Calculated properties

* Ag2 Se3 Si1 [P2_1/c, monoclinic]: r²SCAN vibrational free energy (50 K) 27 meV/atom, vibrational free energy (100 K) 19 meV/atom, vibrational free energy (200 K) -8 meV/atom, vibrational free energy (298 K) -46 meV/atom, vibrational free energy (600 K) -205 meV/atom, vibrational free energy (1000 K) -476 meV/atom
* O6 Ru2 Zn1 [P321, trigonal]: r²SCAN vibrational free energy (50 K) 70 meV/atom, vibrational free energy (100 K) 69 meV/atom, vibrational free energy (200 K) 62 meV/atom, vibrational free energy (298 K) 49 meV/atom, vibrational free energy (600 K) -28 meV/atom, vibrational free energy (1000 K) -186 meV/atom
* K1 P2 S7 V1 [C2, monoclinic]: r²SCAN vibrational free energy (50 K) 46 meV/atom, vibrational free energy (100 K) 42 meV/atom, vibrational free energy (200 K) 25 meV/atom, vibrational free energy (298 K) -1 meV/atom, vibrational free energy (600 K) -121 meV/atom, vibrational free energy (1000 K) -337 meV/atom
* S1 Ti1 [P-6m2, hexagonal]: r²SCAN vibrational free energy (50 K) 54 meV/atom, vibrational free energy (100 K) 53 meV/atom, vibrational free energy (200 K) 45 meV/atom, vibrational free energy (298 K) 29 meV/atom, vibrational free energy (600 K) -61 meV/atom, vibrational free energy (1000 K) -237 meV/atom
* Ni7 Pt1 Si8 [P-1, triclinic]: r²SCAN vibrational free energy (50 K) 47 meV/atom, vibrational free energy (100 K) 45 meV/atom, vibrational free energy (200 K) 34 meV/atom, vibrational free energy (298 K) 14 meV/atom, vibrational free energy (600 K) -88 meV/atom, vibrational free energy (1000 K) -282 meV/atom
* Ga1 H5 Sr1 [Pnma, orthorhombic]: r²SCAN vibrational free energy (50 K) 138 meV/atom, vibrational free energy (100 K) 136 meV/atom, vibrational free energy (200 K) 127 meV/atom, vibrational free energy (298 K) 113 meV/atom, vibrational free energy (600 K) 46 meV/atom, vibrational free energy (1000 K) -88 meV/atom
* tetragonal AgI: r2SCAN+rVV10 vibrational free energy (50 K) 10 meV/atom, vibrational free energy (100 K) -2 meV/atom, vibrational free energy (200 K) -43 meV/atom, vibrational free energy (298 K) -95 meV/atom, vibrational free energy (600 K) -300 meV/atom, vibrational free energy (1000 K) -632 meV/atom
* Cr3 Ga1 Mg2 S8 [R-3m, rhombohedral]: r²SCAN vibrational free energy (50 K) 46 meV/atom, vibrational free energy (100 K) 44 meV/atom, vibrational free energy (200 K) 33 meV/atom, vibrational free energy (298 K) 13 meV/atom, vibrational free energy (600 K) -91 meV/atom, vibrational free energy (1000 K) -286 meV/atom
* Br3 Ir1 [C2/m, monoclinic]: r2SCAN+rVV10 vibrational free energy (50 K) 27 meV/atom, vibrational free energy (100 K) 21 meV/atom, vibrational free energy (200 K) -1 meV/atom, vibrational free energy (298 K) -35 meV/atom, vibrational free energy (600 K) -181 meV/atom, vibrational free energy (1000 K) -435 meV/atom
* C4H7ON [P-1, triclinic]: r2SCAN+rVV10 vibrational free energy (50 K) 236 meV/atom, vibrational free energy (100 K) 234 meV/atom, vibrational free energy (200 K) 230 meV/atom, vibrational free energy (298 K) 222 meV/atom, vibrational free energy (600 K) 182 meV/atom, vibrational free energy (1000 K) 96 meV/atom
* P2 Pd1 [C2/c, monoclinic]: r²SCAN vibrational free energy (50 K) 52 meV/atom, vibrational free energy (100 K) 50 meV/atom, vibrational free energy (200 K) 39 meV/atom, vibrational free energy (298 K) 20 meV/atom, vibrational free energy (600 K) -79 meV/atom, vibrational free energy (1000 K) -267 meV/atom
* Gd1 O2 Rb1 [R-3m, rhombohedral]: r²SCAN vibrational free energy (50 K) 41 meV/atom, vibrational free energy (100 K) 38 meV/atom, vibrational free energy (200 K) 22 meV/atom, vibrational free energy (298 K) -4 meV/atom, vibrational free energy (600 K) -124 meV/atom, vibrational free energy (1000 K) -341 meV/atom
* Co1 P1 Pd1 [P4/nmm, tetragonal]: r²SCAN vibrational free energy (50 K) 43 meV/atom, vibrational free energy (100 K) 40 meV/atom, vibrational free energy (200 K) 25 meV/atom, vibrational free energy (298 K) 1 meV/atom, vibrational free energy (600 K) -113 meV/atom, vibrational free energy (1000 K) -324 meV/atom
* Ba2Bi2O2S3 [C2/m]: r2SCAN+rVV10 vibrational free energy (50 K) 33 meV/atom, vibrational free energy (100 K) 28 meV/atom, vibrational free energy (200 K) 7 meV/atom, vibrational free energy (298 K) -25 meV/atom, vibrational free energy (600 K) -164 meV/atom, vibrational free energy (1000 K) -408 meV/atom
* CaIrO4 [P21]: r²SCAN vibrational free energy (50 K) 66 meV/atom, vibrational free energy (100 K) 65 meV/atom, vibrational free energy (200 K) 56 meV/atom, vibrational free energy (298 K) 39 meV/atom, vibrational free energy (600 K) -47 meV/atom, vibrational free energy (1000 K) -216 meV/atom
* Cr1 Ir1 O6 Sn1 [P4_2nm, tetragonal]: r2SCAN+U vibrational free energy (50 K) 76 meV/atom, vibrational free energy (100 K) 75 meV/atom, vibrational free energy (200 K) 69 meV/atom, vibrational free energy (298 K) 56 meV/atom, vibrational free energy (600 K) -18 meV/atom, vibrational free energy (1000 K) -171 meV/atom
* O5 Sc1 Sr2 Zn1 [Cmc2_1, orthorhombic]: r²SCAN vibrational free energy (50 K) 50 meV/atom, vibrational free energy (100 K) 48 meV/atom, vibrational free energy (200 K) 36 meV/atom, vibrational free energy (298 K) 16 meV/atom, vibrational free energy (600 K) -86 meV/atom, vibrational free energy (1000 K) -279 meV/atom
* Mg2 Sb2 Zn1 [P3m1, trigonal]: r²SCAN vibrational free energy (50 K) 24 meV/atom, vibrational free energy (100 K) 18 meV/atom, vibrational free energy (200 K) -7 meV/atom, vibrational free energy (298 K) -43 meV/atom, vibrational free energy (600 K) -199 meV/atom, vibrational free energy (1000 K) -464 meV/atom
* H7 K2 O9 P3 [P-1, triclinic]: r²SCAN vibrational free energy (50 K) 148 meV/atom, vibrational free energy (100 K) 146 meV/atom, vibrational free energy (200 K) 136 meV/atom, vibrational free energy (298 K) 121 meV/atom, vibrational free energy (600 K) 49 meV/atom, vibrational free energy (1000 K) -89 meV/atom
* HoPtSb [F-43m]: r²SCAN vibrational free energy (50 K) 21 meV/atom, vibrational free energy (100 K) 15 meV/atom, vibrational free energy (200 K) -10 meV/atom, vibrational free energy (298 K) -47 meV/atom, vibrational free energy (600 K) -206 meV/atom, vibrational free energy (1000 K) -475 meV/atom
* iseite (Mn2Mo3O8): r2SCAN+U vibrational free energy (50 K) 71 meV/atom, vibrational free energy (100 K) 70 meV/atom, vibrational free energy (200 K) 62 meV/atom, vibrational free energy (298 K) 48 meV/atom, vibrational free energy (600 K) -31 meV/atom, vibrational free energy (1000 K) -190 meV/atom
* Cu1 In1 Se4 Sn1 [I-4, tetragonal]: r2SCAN+rVV10 vibrational free energy (50 K) 24 meV/atom, vibrational free energy (100 K) 18 meV/atom, vibrational free energy (200 K) -6 meV/atom, vibrational free energy (298 K) -43 meV/atom, vibrational free energy (600 K) -197 meV/atom, vibrational free energy (1000 K) -461 meV/atom
* F4 Mg1 Rb1 Tl1 [I4mm, tetragonal]: r²SCAN vibrational free energy (50 K) 38 meV/atom, vibrational free energy (100 K) 33 meV/atom, vibrational free energy (200 K) 14 meV/atom, vibrational free energy (298 K) -15 meV/atom, vibrational free energy (600 K) -145 meV/atom, vibrational free energy (1000 K) -375 meV/atom
* Ca1 O9 P2 V2 [Pnma, orthorhombic]: r2SCAN+U vibrational free energy (50 K) 88 meV/atom, vibrational free energy (100 K) 87 meV/atom, vibrational free energy (200 K) 80 meV/atom, vibrational free energy (298 K) 66 meV/atom, vibrational free energy (600 K) -7 meV/atom, vibrational free energy (1000 K) -156 meV/atom
* KBaMnO4 [Pnma]: r2SCAN+U vibrational free energy (50 K) 55 meV/atom, vibrational free energy (100 K) 52 meV/atom, vibrational free energy (200 K) 37 meV/atom, vibrational free energy (298 K) 12 meV/atom, vibrational free energy (600 K) -100 meV/atom, vibrational free energy (1000 K) -305 meV/atom
* ordered Mg0.5Zn0.5Se [R3m, rhombohedral]: r2SCAN+rVV10 vibrational free energy (50 K) 32 meV/atom, vibrational free energy (100 K) 27 meV/atom, vibrational free energy (200 K) 7 meV/atom, vibrational free energy (298 K) -23 meV/atom, vibrational free energy (600 K) -159 meV/atom, vibrational free energy (1000 K) -399 meV/atom
* Na2AuBi [Cmcm]: r2SCAN+rVV10 vibrational free energy (50 K) 17 meV/atom, vibrational free energy (100 K) 8 meV/atom, vibrational free energy (200 K) -24 meV/atom, vibrational free energy (298 K) -68 meV/atom, vibrational free energy (600 K) -246 meV/atom, vibrational free energy (1000 K) -543 meV/atom
* La1 O4 Sr1 [Cm, monoclinic]: r²SCAN vibrational free energy (50 K) 50 meV/atom, vibrational free energy (100 K) 48 meV/atom, vibrational free energy (200 K) 33 meV/atom, vibrational free energy (298 K) 10 meV/atom, vibrational free energy (600 K) -102 meV/atom, vibrational free energy (1000 K) -308 meV/atom
* Au1 Mn3 N1 [Pm-3m, cubic]: r²SCAN vibrational free energy (50 K) 47 meV/atom, vibrational free energy (100 K) 44 meV/atom, vibrational free energy (200 K) 30 meV/atom, vibrational free energy (298 K) 6 meV/atom, vibrational free energy (600 K) -106 meV/atom, vibrational free energy (1000 K) -312 meV/atom
* Br1 Lu1 O1 [P4/nmm, tetragonal]: r2SCAN+rVV10 vibrational free energy (50 K) 44 meV/atom, vibrational free energy (100 K) 39 meV/atom, vibrational free energy (200 K) 21 meV/atom, vibrational free energy (298 K) -7 meV/atom, vibrational free energy (600 K) -133 meV/atom, vibrational free energy (1000 K) -357 meV/atom
* Mn2AlCr3Se8 [R-3m]: r²SCAN vibrational free energy (50 K) 33 meV/atom, vibrational free energy (100 K) 30 meV/atom, vibrational free energy (200 K) 12 meV/atom, vibrational free energy (298 K) -16 meV/atom, vibrational free energy (600 K) -145 meV/atom, vibrational free energy (1000 K) -375 meV/atom
* Gd7 O12 [R-3, rhombohedral]: r²SCAN vibrational free energy (50 K) 48 meV/atom, vibrational free energy (100 K) 46 meV/atom, vibrational free energy (200 K) 33 meV/atom, vibrational free energy (298 K) 11 meV/atom, vibrational free energy (600 K) -96 meV/atom, vibrational free energy (1000 K) -295 meV/atom